Calculated properties

WMo (Amm2), (010) surface, 6.7 Å film; DFT (r2SCAN); WF 4.82 eV
(101)-oriented Mn3Ni2 surface (#123), 10.8 Å thick; DFT (r2SCAN); WF 3.76 eV
Ta3W2Mo, (100) film, about 8 Å thick (on the ordered crystal's own axes); DFT (PBEsol); WF 3.97 eV
(110)-oriented Pt3Ni7 surface (#25), 6.3 Å thick; DFT (PBEsol); WF 5.37 eV
(101)-oriented BaAlGeF surface (#129), 15.5 Å thick; DFT (LDA) (remark: doubtful); WF 2.02 eV
(100)-oriented Co2NiB surface (#82), 8.4 Å thick; DFT (PBEsol); WF 4.85 eV
(100)-oriented Ag8Cu surface (#2), 9.4 Å thick; DFT (PBEsol); WF 4.31 eV
ZrMnPt2, (100)-oriented slab, approximately 8 Å thick; DFT (PBEsol); WF 4.35 eV
(010)-oriented Sc2Mn2Ga2C surface (#12), 4.9 Å thick; DFT (r2SCAN); WF 3.77 eV
NbMn2S6, As incorporated on the S sublattice (next to 1 Mn and 2 Nb) in a sheet, on 1 of 18 sublattice sites; DFT (PBEsol); WF 5.58 eV
(110)-oriented ordered CaSnAs0.5P0.5 surface (#99), 5.9 Å thick; DFT (PBEsol); WF 4.00 eV
Sn2Te3 (#166), 2D sheet, 1L; DFT (LDA); WF 5.01 eV
(11-20)-oriented Sr3InO surface (#194), 10.9 Å thick; mBEEF; WF 3.21 eV
(100)-oriented Ta4N5 surface (#87), 10.2 Å thick; DFT (r2SCAN); WF 2.99 eV
(010)-oriented TiAlNb2C4 surface (#12), 7.7 Å thick; r2SCAN+SOC; WF 4.20 eV
(010)-oriented SrRhBi surface (#11), 6.8 Å thick; hybrid DFT (HSE06); WF 3.33 eV